We ran PBEsol on a vanadium atom occupying a Zr lattice site in a sheet of ZrTiI<sub>4</sub> (1-in-6 replacement) and found that its calculated gap between filled and empty levels is 0.139 eV.